{"compound": "orthorhombic Ca2TiPd3Sb4", "space_group": "#21", "system": "antimony-site tin (site 1 of 3), 1 of 12 replaced", "method": "MS-B86bl", "remark": "doubtful", "total magnetic moment per cell [μ_B]": 1.412}
{"compound": "CsFeGaF6", "space_group": "P312", "system": "neutral Ga interstitial, 27-atom cell", "method": "r2SCAN+rVV10", "remark": "doubtful: the moment doesn't fit the electron count, so bands are partly filled on this k-mesh", "total magnetic moment per cell [μ_B]": 12.51, "largest on-site spin moment [μ_B]": 3.578}
{"compound": "wolframite-type ScTaO4", "space_group": "#13", "system": "oxygen-site carbon (next to 2 Sc and 1 Ta), 1 of 16 replaced", "method": "AM05", "total magnetic moment per cell [μ_B]": 2, "largest on-site spin moment [μ_B]": 1.358}
{"compound": "Mg2SnSiN4", "space_group": "P2221", "system": "neutral Si vacancy, 32-atom cell", "method": "PBEsol", "remark": "doubtful: two programs disagree under PBEsol", "total magnetic moment per cell [μ_B]": 4}